Br6 Fr2 Nb1(110) surface (Fm-3m, no. 225) (11.4 Å thick layer) was studied in r2SCAN, where its electron work function equals 4.27 eV.

Within WC, anti-CdCl2-type Y2C(10-11) surface (9.1 Å thick layer) (remark: doubtful: it includes the strain energy of another functional's geometry) is found to have a surface energy σ of 1.40 J/m².

Within PBEsol, the (100) surface of Pu2Pd2In (P4/mbm) (11.1 Å film) (remark: not the ground state) is found to have a surface energy σ of 1.38 J/m².

Within HSE06, Na1 O6 Sc1 Sn1 Ti1 (R3, no. 146) (remark: doubtful: it includes the strain energy of another functional's geometry) is found to have an energy relative to the composition-weighted average of NaScTi2O6 and NaScSn2O6 in their R3 forms of -2.240 meV atom⁻¹.

Within PBEsol, Pt1 Y6 Zn5(010) surface (Cmmm, no. 65) (22.3 Å thick layer) is found to have an electron work function of 3.58 eV.

A neutral Se vacancy (4-fold site) in RbKSe5 (Cm) (28-atom cell) was studied in HSE06, where its calculated largest gap near EF equals 1.344 eV.

The (110) surface of Ta8Mo (I4/mmm) (13.9 Å film) was studied in r2SCAN, where its ⟨dNN⟩ equals 2.775 Å, its extent of the slab's atomic coordinates along the surface normal equals 11.49 Å and its shortest interatomic distance equals 2.697 Å.

Al3 As4 In2 Sb1 (Imm2, no. 44) was studied in HSE06, where its V/N equals 26.2 A^3/atom.

Ag1 B1 S2 (I-42d, no. 122) was studied in MACE-MPA-0 (machine-learned potential), where its compression modulus equals 84 GPa.

Within r2SCAN, half-Heusler CePtBi is found to have a V/N of 27.0 A^3/atom.

Within HSE06, Sb_{As} in As1 Sc1 Zr2 (Cmcm, no. 63) (substituted fraction x = 1/6) (remark: doubtful: it includes the strain energy of another functional's geometry) is found to have an energy of substitution of 1.16 eV.

As_{Si} (4-fold site) in Al1 Ca2 Rh4 Si3 (C222, no. 21) (substituted fraction x = 1/9) was studied in MS-PBEl, where its D(E) averaged from about 0.4 eV below to about 0.4 eV above EF equals 0.416 states/eV per atom.

Au6 In2 Sn1(100) surface (C2/m, no. 12) (4.3 Å thick layer) was studied in PBEsol, where its D(E) averaged from about 0.2 eV below to about 0.2 eV above EF equals 0.367 states/eV per atom.

Cd1 Li2 S1 Se2 Si1 Te1 (Cm, no. 8) was studied in PBEsol, where its a-axis lattice constant equals 8.152 Å, its b lattice parameter equals 8.105 Å, its lattice parameter c equals 6.967 Å, its ρ equals 4.097 g cm⁻³, its ⟨dNN⟩ equals 2.342 Å and its mean Se–neighbor distance (4 nearest neighbors) equals 2.500 Å.

As3 Cu1 Ge2 (Cc, no. 9) was studied in r2SCAN, where its formation energy equals -0.07 eV per atom.

Within PBEsol, Rb_{Ba} in Ba2 La1 Nb1 O6 (C2/m, no. 12) (substituted fraction x = 1/6) is found to have a net spin magnetisation per cell of 1 μB and a largest atomic spin magnetic moment of 0.132 μB.